Calculated properties

| Crystal | Symmetry | Case | Method | Remark | Result |
|---|---|---|---|---|---|
| elementary step RuOF4* → RuOF3* + F* on CH3-covered Ru(0001) with 5.9 preadsorbed CH3 per nm² | - | supercell area of 1.02 nm² | harmonic transition-state theory on rev-vdW-DF2 | this method missed its lab check on clean surfaces' barriers; the saddle has no imaginary mode on a rigid slab; any barrier to entering the layer is left out; may be too fast, as any rise to the separated fragments isn't counted | log10(reaction probability per collision from the gas) at 300 °C, site blocking by the layer ignored 0.0 |
| Ti2AlN | P63/mmc | Re on Ti's site | r2SCAN meta-GGA | not checked against measurements | heat of solution of rhenium (references: bulk Re and bulk Ti) 2.33 eV |
| HfZrO4 | Pc | Si_Hf center, spin-polarized, total moment 1 μB at charge state +1 and 0 μB at charge state 0 | r2SCAN meta-GGA | it has rearranged away from the named sites; such barriers missed their lab check, and real ones can be far lower | height of the crossing point above the initial-state minimum in the configuration coordinate diagram, electron capture at q = +1 1.13 eV |
| (10-10)-oriented β-Si3N4 covered by NH2 and NH species at respective areal densities of 4.5 and 4.5 per nm² | - | etch step (*N)3Si(NH2) + HCl(g) → (*N)3SiCl + NH3(g) (HCl replacing NH2), cell area 1.32 nm² | r2SCAN+rVV10 | a proton is already shared or passed in the adsorbed state | zero-point energy term in the adsorption energy of the pre-reaction complex 0.17 eV |
| c-In2O3 | - | Mn_In center, C2-symmetric In site, charge +2, 2 unpaired electrons, free-carrier scattering excluded | PBEsol (partly with r2SCAN force constants) + T-matrix and Boltzmann transport | the same calculation in r2SCAN missed its lab check on dopants that give free carriers; the defect's scattering is probably a little low; leaves out scattering by the defect's spin or reorientation | defect density required to reduce the lattice thermal conductivity by 10% at 300 K 6.9e+19 per cm³ |
| the intermediate in the aqueous cleavage of the Ge-Ge bond of GeH(GeH3)2-GeH3 (a cluster model of germanium) by acid hydrolysis with H3O⁺ | - | 3 further explicit waters, etchant at 1 mol/L, dissociative path; at this point: with the bond broken and nothing in its place | B3LYP-D4/C-PCM | - | Ge–Ge(leaving group) distance 3.176 Å |
| V_O + 2 H near the a-ZrO2/a-SiO2 interface | - | d_int = 1.2 Å (in a-ZrO2, from interface #1) | HSE06 hybrid DFT | one site in one model; this method missed its lab check | ε(+2/0) − E_VBM, a-ZrO2 3.45 eV |
| monoclinic ZrO2 | - | nearest-neighbor Ga_Zr–N_O pair, charge +1, spin 1/2, on the O site with 3 Zr at a mean 2.09 Å, about C1 symmetry, nucleus: Ga with 4 O at 1.85 to 2.17 Å and 1 N at 1.93 Å, part of the defect, 1.93 Å from the atom with the most spin | DD-PBE0 on HSE06 geometries | this charge is never the stable one | nuclear quadrupole coupling constant (NQCC) of gallium-69 -25.1 MHz; Voronoi spin population of the atom -0.003 electrons |
| one H atom captured in an O vacancy in a-InAlZnO_x (In:Al:Zn = 3:1:2) | - | - | HSE06 hybrid DFT | a learned potential made the glass; not checked against measurements | standard deviation over sites of the reaction energy per H for filling the vacancy from H2 gas, charge state 0 empty and +1 filled, Fermi level at the CBM 0.61 eV; standard deviation over sites of the reaction energy per H for filling the vacancy from H2 gas, charge state +2 empty and +1 filled, Fermi level at the CBM 0.51 eV |
| amorphous-phase ZnSnO3 | - | reaction Zn-O + NH3 → Zn-NH2 + H-O of one molecule with one Zn-O bond, site: one bond selected for low TS energy, length: 2.01 Å, attacked Zn neighbours: 4 O, leaving O neighbours: 2 Sn + 1 Zn, angles to the bond at O: 98°, 132° | PBE0-D3(BJ) on r2SCAN+rVV10 geometries | a learned potential made the glass | theoretical HOMO–LUMO gap at Γ of the initial molecule-free cell 3.13 eV; theoretical Γ-point band gap of the supercell in the pre-reaction complex 3.11 eV; theoretical Γ-point electronic gap of the cell in the reaction's final state 3.02 eV |
| 4H-SiC | - | nearest-neighbor F_C–Vac_Si pair, 4H polytype, charge -3, on the Si site with 4 C at 1.88 to 1.89 Å and the C site with 4 Si at 1.88 to 1.90 Å, atom: C with 3 Si at 1.77 Å, 2.1 Å from the defect | r2SCAN meta-GGA | - | ground-state partial charge on carbon from Bader analysis -2.63 e; shift in the QTAIM atomic charge of C from its value in the defect-free crystal 0.10 e |
| cubic Y2O3 | Ia-3 | nearest-neighbor Ca_Y–F_O pair, energetically preferred configuration in each charge state | HSEsol | the supercell may bias an open shell's anisotropy; not checked against measurements | minimum dE_f/dε over defect orientations for biaxial tensile strain in the (001) plane, q = +1, EF at the VBM -58 meV/%; max. slope of formation energy vs. (001) biaxial tensile strain across orientational variants of the defect, q = +1, EF = VBM -18 meV/%; strain derivative of the defect formation energy for uniaxial stress along [110] (tensile strain positive), charge state +1, EF at the VBM, minimum over defect orientations -26 meV/%; max. dE_f/dε over orientations (uniaxial stress ∥ [110], tensile ε > 0, q = +1, EF = E_VBM) -5 meV/% |
| a-InGaZnO4 at a low density of 5.53 g/cm³ | - | O atom (of those within 4 Å) whose 1s level changes most at an O vacancy (charge +2) | r2SCAN with a full core hole | such values missed their lab check; a learned potential made the glass; some sites include a lasting rearrangement of the glass | site-to-site variation (1σ) in the O K-edge XAS centroid energy across 33 sites 0.26 eV; site-averaged O K-edge NEXAFS centroid for the 3 atoms with a first coordination shell of 1 Ga and 3 Zn (528–548 eV window, 1 eV broadening, calibrated to the experimental peak position of ZnO) 538.58 eV; site-averaged O K-edge NEXAFS centroid for the 5 atoms with a first coordination shell of 2 In and 1 Ga (528–548 eV window, 1 eV broadening, calibrated to the experimental peak position of ZnO) 538.40 eV; 3-site mean of the normalised first moment M1/M0 of the O K-edge XAS for absorbers bonded to 2 In, 1 Ga and 1 Zn (528–548 eV integration window, 1 eV broadening, calibrated against the measured ZnO peak) 538.14 eV; 4-site mean of the normalised first moment M1/M0 of the O K-edge XAS for absorbers bonded to 1 In, 1 Ga and 1 Zn (528–548 eV integration window, 1 eV broadening, calibrated against the measured ZnO peak) 538.37 eV; 4-site mean of the normalised first moment M1/M0 of the O K-edge XAS for absorbers bonded to 1 In, 1 Ga and 2 Zn (528–548 eV integration window, 1 eV broadening, calibrated against the measured ZnO peak) 538.40 eV |
| amorphous SiO2 (densified) | - | reaction Si-O + H2 → Si-H + H-O of one molecule with one Si-O bond, molecule-free starting geometry, one bond chosen for a low-lying saddle point: length 1.65 Å, target Si attached to 4 O, departing O attached to 2 Si at 123° relative to the bond | r2SCAN+rVV10 | the glass is a bond-switching model | Bader charge on Si at the site of attack 3.26 e; leaving O Bader charge -1.62 e |
| ferroelectric LiNbO3 | R3c | Fe on Li's site | r2SCAN with HSE06 band edges | less sure for a partly filled d or f shell; a lower state may be missing; the carriers may be the host's own; a charge may not be stable; the host's gap is unsure; this method missed its lab check | (5+/4+) thermodynamic transition level above the valence band edge 0.64 eV; (5+/4+) thermodynamic transition level below the conduction band edge 4.40 eV |
| amorphous oxide with a metal composition of In:Ga:Zn = 10:1:1 | - | In atom (with a share of the trapped electrons; neighbours O at 2.06, 2.21, 2.22, 2.24 and 2.29 Å; nearest metal In at 3.03 Å; 2.75 Å from the defect) at interstitial H (charge -1; as a hydroxyl; nearest metals Zn at 2.5 Å, In at 2.6 Å, In at 2.8 Å, In at 2.9 Å and In at 3.3 Å) | HSE06 on r2SCAN geometries | such values missed their lab check, which had only other elements; a learned potential made the glass; it may ionize in a larger cell; metals trap two of the electrons, and in HSE06 such forms are almost never as stable as charge +1 | C_Q(¹¹⁵In) 192 MHz; quadrupolar asymmetry 0.83 |
| Ge(100)-(2×1), with one Cl on each dimer atom, after adsorbing 1.6 O per nm² | - | 1.28 nm² cell | r2SCAN+rVV10 | a rebuilt layer, which a real surface needn't reach; this method missed its lab check on level shifts | vacuum-level shift ΔE_vac from the unmodified surface, with the slab-interior potential as reference 0.12 eV |
| pristine (0001) surface of hexagonal La2O3 | - | ordered monolayer of the amine C4H11N (R-NH2 → RNH2*, R = butyl), 3.74 molecules/nm², 2 per cell | r2SCAN+rVV10 on rev-vdW-DF2 geometries | not checked against measurements | per-molecule reaction energy ΔEr (from the uncoated surface and gaseous reactant, ΔEr < 0 favorable) -1.06 eV |
| Si(100)-(2×1)-H phase with all dimers doubly occupied as H–Si–Si–H | - | band of the umbrella of CH3 bonded to O (3 modes per cell) at the reacting site after the step Si-H* + Hf(OMe)4 → Si-Hf(OMe)3* + MeOH, 1.2 nm² surface cell | DFT (PBEsol) | not checked against measurements; the product may have lower forms | absolute IR intensity A per cell (E-field perpendicular to the surface) 0.9 km/mol |
| an O vacancy with added N near the interface of amorphous HfO2 on amorphous In2O3 | - | 2.4 Å into the amorphous In2O3 from interface 1 | HSE06 hybrid DFT | one site in one model; a lower structure may be missing; includes a wider rearrangement of the stack; not checked against measurements | defect passivation energy, N2 molecule reference, mid-gap Fermi level of amorphous In2O3 (negative = energy released) 0.56 eV; passivation reaction energy at the midgap Fermi level of amorphous In2O3, NH3 consumed and 3/2 H2 formed (negative if exothermic) 1.67 eV |
| fluorinated (110)-oriented rutile SnO2 with a surface fluorine concentration of 9.3 atoms nm⁻² | - | reaction Sn* + 4 F* + 3 Hdmae(g) → Sn vacancy + SnF(dmae)3(g) + 3 HF(g) (dmae = 2-dimethylaminoethoxide) at a top Sn atom (originally bonded to 5 O and 1 F), 1.29 nm² supercell | r2SCAN+rVV10 | this method missed its lab check on which materials etch; sensitive to the slab's thickness | overall reaction energy per atom removed 5.14 eV |
| H2O2(ads) → 2 OH(ads) on Ir(111) with 7.8 preadsorbed Cl atoms per nm² | - | supercell area of 1.03 nm² | harmonic transition-state theory on RPBE//rev-vdW-DF2 | the layer rearranges into a higher form than its reference, and a lower one may exist; the saddle has no imaginary mode on a rigid slab; the search may have missed a lower arrangement of the layer; the saddle is mainly another motion than the bond's breaking | common logarithm of the rate constant of the back reaction in s⁻¹ per site, at 300 °C and unit coverages -4.6 |
| the reaction SiF4* → SiF3* + F* on Ru/Si-terminated CsCl-type RuSi(110) precovered with 14.4 Si per nm² | - | 0.97 nm² cell | optB88-vdW//rev-vdW-DF2 | not checked against measurements; the surface itself rearranges | surface reaction energy ΔE, each adsorbate in its own cell -0.33 eV |
| the reaction PF* → F* + P* on Al/Ru-terminated RuAl(110) | - | - | harmonic transition-state theory on rev-vdW-DF2 | this method missed its lab check on barriers | lg(k_fwd/s⁻¹) at 200 °C 11.7; lg(k_fwd/s⁻¹) at 300 °C 11.8; lg(k_fwd/s⁻¹) at 400 °C 11.9; common logarithm of the rate constant of the back reaction in s⁻¹ per site, at 300 °C and unit coverages 6.9 |
| bare θ-TaN(0001), ending in Ta | - | recoil ejection of N from the surface, single trajectory, N bonded to 6 Ta atoms of the slab and 1.47 Å lower than the highest atom, given 11.13 eV of kinetic energy along the outward normal, 0.89 nm² supercell, T = 0 K | r2SCAN molecular dynamics | - | local magnetic moment in the atomic spheres of the N at 4.48 fs 0.00 μB; local magnetic moment in the atomic spheres of the N at 9.9 fs 0.00 μB; local magnetic moment in the atomic spheres of the N at 15.7 fs 0.00 μB; local magnetic moment in the atomic spheres of the N at 21.99 fs 0.00 μB; local magnetic moment in the atomic spheres of the N at 26.33 fs 0.00 μB; local magnetic moment in the atomic spheres of the N at 31.66 fs 0.00 μB |
| the first intermediate in the aqueous cleavage of the In-O bond of In(OH)2(H2O)-OIn(OH)2(H2O) (a cluster model of In2O3) by acetic acid | - | 3 further explicit waters, etchant at 1 mol/L, a path on which the metal first binds the new group; at this point: with the bond whole and a new group other than water on the metal | B3LYP-D4/C-PCM | - | indium–oxygen separation along the bond to the leaving group 2.197 Å |
| Si0.5Ge0.5(100)-(2×1), with one Cl on each dimer atom | - | etch step (*Si)2SiCl2 + HCl(g) → (*Si)SiCl3 + *SiH (HCl breaking the Si-Si back bond; once the site has reacted with 1 Cl2), at the Si that starts bonded to Cl at 2.04, Cl at 2.06, Si at 2.33 and Si at 2.33 Å, whose 2.33 Å bond breaks, 1.22 nm² cell | r2SCAN+rVV10 | includes the strain of a crowded layer; one random arrangement of the alloy | μ⊥(TS) − μ⊥(initial surface) per cell, positive toward the vacuum 0.12 e Å; TS Hirshfeld charge (reacting Cl atom) 0.04 e; TS Hirshfeld charge (reacting H atom) 0.02 e; outward supercell dipole with surface-bound products minus that of the starting surface 0.04 e Å |
| wurtzite GaN | P63mc | nearest-neighbor Sc_Ga–Zn_Ga pair, charge 0, spin 1/2, about Cs symmetry, nucleus: Ga with 4 N at 1.93 to 1.96 Å, 1.95 Å from the atom with the most spin, mean of 2 alike | DD-PBE0 on HSE06 geometries | - | nuclear quadrupole coupling constant (NQCC) of gallium-69 12.9 MHz; Voronoi spin population of the atom -0.004 electrons |
| CH3CH2CH2CH2 adsorbed on the TiSi2 (131) facet terminated by silicon and titanium (C54 structure, a axis shortest, c axis longest) | - | - | RPBE//rev-vdW-DF2 | the same calculation in rev-vdW-DF2 missed its lab check | formation energy with CH4(g) and H2(g) as reference states 3.00 eV |
| alpha-quartz GeO2 | P3121 | Zr migration by the interstitial mechanism, path: the lowest for long-range travel along one line, charge +2 | HSE06 hybrid DFT | not checked against measurements | Em 2.51 eV; migration volume (positive if pressure raises the barrier) 4.3 Å3; strain derivative of the migration barrier for biaxial strain in the (001) plane (tensile positive) 18 meV/%; lowest (signed) strain coefficient of the migration energy among orientations, under uniaxial tension along [100] -19 meV/%; (∂Em/∂ε)_max over orientations, uniaxial stress along [100], tension positive 28 meV/% |
| near-interface V_S–N defect in an a-HfO2/ML MoS2 stack | - | interface 1, 1.5 Å deep in the monolayer MoS2 | r2SCAN+rVV10 | one site in one model; not checked against measurements | binding energy Eb referenced to an isolated N atom, positive for a bound state, with the defect charge unchanged at 0 5.91 eV; passivation energy relative to a free N atom (positive for binding), EF at the valence-band edge of monolayer MoS2 6.12 eV; energy released on binding a free N atom, Fermi level at the middle of the monolayer MoS2 band gap 6.10 eV |
| amorphous In-Ga-Zn oxide (In:Ga:Zn = 1:4:1) | - | Ga atom (bonded to 4 O; to 5 O without the defect; 2.36 Å from the defect) at an O vacancy (charge +2; the missing O was bonded to 2 Ga and 1 Zn; nearest metals Ga at 2.1 Å, Ga at 2.4 Å, Ga at 2.8 Å, Ga at 3.0 Å and Zn at 3.2 Å) | LAK on r2SCAN geometries | such values missed their lab check; a learned potential made the glass | ⁷¹Ga quadrupole coupling constant (C_Q) 21.5 MHz |